Simulation summary

r2SCAN+SOC gives a Cd substitutional on Zn in AgCuZnGeTe4 [#82] (1 in 5) (remark: doubtful: it includes the strain energy of another functional's geometry) a substitution energy E_sub of -0.07 eV.
rMS-RPBEl predicts that an I substitutional on S (site 3 of 6) in HfTaSnS6 [#156] (1 in 24) (remark: doubtful: it includes the strain energy of another functional's geometry) has a substitution energy E_sub of 0.97 eV.
HSE predicts that an Ag substitutional on Si in pyrite-type SiN2 (1 in 16) (remark: doubtful: it includes the strain energy of another functional's geometry) has a substitution energy E_sub of 9.35 eV.
HSE predicts that a Cu substitutional on Mo in A15 Mo3Si (1 in 24) has a substitution energy E_sub of 2.07 eV.
HSE predicts that a Mg substitutional on Cu in SrCuTaS4 [#11] (1 in 4) has a substitution energy E_sub of -0.21 eV.
HSE gives a Ni substitutional on Rh in La6RhCo [#148] (1 in 4) a substitution energy E_sub of 1.52 eV.
rVV10 gives a Li substitutional on Ga (14-fold site) in ScCoGa3 [#221] (1 in 18) a substitution energy E_sub of -0.35 eV.
HSE predicts that Se substituting for As (site 2 of 3) in Ga4Al2PAs5 [R3] (1 in 20) (remark: doubtful: it includes the strain energy of another functional's geometry) has a substitution energy E_sub of 0.80 eV.
HSE gives P substituting for O (next to 2 Sc and 2 Y) in YSc2O4 [Cmcm] (1 in 24) a substitution energy E_sub of 5.17 eV.
vdW-DF-cx predicts that Sr substituting for La in LaAl3O6 [C2/c] (1 in 4) (remark: doubtful: it includes the strain energy of another functional's geometry) has a substitution energy E_sub of 3.57 eV.
rev-vdW-DF2 gives a Cu substitutional on Pd (5-fold site) in Y2Pd3ZnSi4 [#115] (1 in 12) (remark: doubtful: it includes the strain energy of another functional's geometry) a substitution energy E_sub of 0.94 eV.
GGA-PBEsol gives a Sb substitutional on Al in cubic double perovskite Sr2AlTaO6 (1 in 4) (remark: doubtful: it includes the strain energy of another functional's geometry) a substitution energy E_sub of 8.03 eV.
SevenNet-0 (machine-learned potential) predicts that Ag substituting for Cd in CdSnAsSb [Cc] (1 in 8) has a substitution energy E_sub of 0.57 eV.
mBEEF gives a Ge substitutional on Al (site 3 of 4) in Al4NP3 [#8] (1 in 16) (remark: doubtful: it includes the strain energy of another functional's geometry) a substitution energy E_sub of 2.66 eV.
HSE gives a Eu substitutional on Ba in BaSi2 [#191] (1 in 12) (remark: doubtful: it includes the strain energy of another functional's geometry) a substitution energy E_sub of 0.13 eV.
r2SCAN+rVV10 gives a Cd substitutional on Al in ordered Ga0.75Al0.25Sb [#6] (1 in 4) a substitution energy E_sub of 0.78 eV.